DFT results

In the lab, CuAlTe2 (chalcopyrite, I-42d) at ambient pressure shows a band gap of 2.06 eV (300 K).
Task: estimate the r2SCAN+D3(BJ) result for copper aluminum ditelluride (CuAlTe2) [Pm, #6] (pressurized to 1 GPa).
Answer: theoretical band gap 0.92 eV

Task: estimate the HSE06 result for bismuth bromide (BiBr3) [C2/m, #12] (ε_biax = +1% in the (001) plane).
Answer: theoretical band gap 3.47 eV

Q: What does HSE06 give for AcTlSe2 [R-3m, #166]?
A: The theoretical band gap is 2.45 eV.

Q: What does HSE06 give for Pb4GeS4Se [R3m, #160]?
A: The theoretical band gap is 0.85 eV.